DFT results

SrAlSi in P-6m2, r2SCAN structure
functional: DFT-PBEsol
average carrier speed at the Fermi level: 6.07 ×10⁵ m/s

LuAuIn in P-62m, hexagonal, cell and coordinates from the r²SCAN meta-GGA
functional: r²SCAN + SOC
average carrier speed at the Fermi level: 6.50 ×10⁵ m/s

TaMoN in P4/nmm, tetragonal, cell and coordinates from the r²SCAN meta-GGA
functional: r²SCAN + SOC
remark: the lattice has imaginary phonons at 295 K in one or more functionals
average carrier speed at the Fermi level: 8.11 ×10⁵ m/s

Pt2Al3 in P-3m1, r2SCAN structure
functional: r²SCAN + SOC
average carrier speed at the Fermi level: 10.2 ×10⁵ m/s

LaIr3B2 in P6/mmm, hexagonal, cell and coordinates from the r²SCAN meta-GGA
functional: DFT-PBEsol
average carrier speed at the Fermi level: 5.32 ×10⁵ m/s

Ni2CuSn in Fm-3m, r2SCAN structure
functional: DFT-HSE06
remark: the lattice has imaginary phonons at 295 K in one or more functionals
average carrier speed at the Fermi level: 9.56 ×10⁵ m/s

Li2AuGa in F-43m, cubic, cell and coordinates from the r²SCAN meta-GGA
functional: DFT-PBEsol
average carrier speed at the Fermi level: 10.7 ×10⁵ m/s

CaPb in P4/mmm, tetragonal, cell and coordinates from the r²SCAN meta-GGA
functional: r²SCAN + SOC
remark: the lattice has imaginary phonons at 295 K in one or more functionals
average carrier speed at the Fermi level: 11.0 ×10⁵ m/s

lutetium dodecaboride (LuB12) in Fm-3m, cubic, cell and coordinates from the r²SCAN meta-GGA
functional: DFT-r2SCAN
average carrier speed at the Fermi level: 11.2 ×10⁵ m/s

ZrAuGa in P-6m2, r2SCAN structure
functional: DFT-PBEsol
average carrier speed at the Fermi level: 4.08 ×10⁵ m/s

D022 tantalum trialuminide, cell and coordinates from the r²SCAN meta-GGA
functional: r²SCAN + SOC
average carrier speed at the Fermi level: 3.81 ×10⁵ m/s

Os3Sn7 in Im-3m, cubic, cell and coordinates from the r²SCAN meta-GGA
functional: DFT-HSE06
average carrier speed at the Fermi level: 3.98 ×10⁵ m/s

SrHg2Sn2 in C2/m, monoclinic, structure optimized with r2SCAN, axes chosen so that a > c > b
functional: r²SCAN + SOC
average carrier speed at the Fermi level: 6.53 ×10⁵ m/s

Rb2SbBr6 in Fm-3m, r2SCAN structure
functional: DFT-HSE06
remark: without dispersion, so weakly bound layers or chains may lie too far apart
average carrier speed at the Fermi level: 3.05 ×10⁵ m/s

HfNi3 in R-3m, rhombohedral, cell and coordinates from the r²SCAN meta-GGA
functional: LAK
average carrier speed at the Fermi level: 4.27 ×10⁵ m/s

La2Pd2In in P4/mbm, tetragonal, cell and coordinates from the r²SCAN meta-GGA
functional: r²SCAN + SOC
average carrier speed at the Fermi level: 4.34 ×10⁵ m/s

La2NiGa10 in I4/mmm, r2SCAN structure
functional: r²SCAN + SOC
average carrier speed at the Fermi level: 6.82 ×10⁵ m/s

YMgIn in P-62m, hexagonal, cell and coordinates from the r²SCAN meta-GGA
functional: DFT-PBEsol
average carrier speed at the Fermi level: 4.36 ×10⁵ m/s

CsCl-type IrGa, cell and coordinates from the r²SCAN meta-GGA
functional: DFT-PBEsol
average carrier speed at the Fermi level: 8.79 ×10⁵ m/s

HfNiGa in P-62m, hexagonal, cell and coordinates from the r²SCAN meta-GGA
functional: DFT-r2SCAN
average carrier speed at the Fermi level: 4.83 ×10⁵ m/s

Mo3Pd2N in P4132, r2SCAN structure
functional: LAK
average carrier speed at the Fermi level: 2.36 ×10⁵ m/s

Zr2Ga in I4/mcm, tetragonal, cell and coordinates from the r²SCAN meta-GGA
functional: r²SCAN + SOC
average carrier speed at the Fermi level: 4.15 ×10⁵ m/s

D022 Al3Hf, cell and coordinates from the r²SCAN meta-GGA
functional: LAK
average carrier speed at the Fermi level: 8.15 ×10⁵ m/s

BaIrIn2 in Cmcm, orthorhombic, relaxed using the r2SCAN functional, a the shortest axis and b the longest
functional: DFT-r2SCAN
average carrier speed at the Fermi level: 5.69 ×10⁵ m/s